First-principles data

Calculations on PtBe4Al (F-43m) with MS2 yield a net magnetic moment μ of 0.0 μB/atom.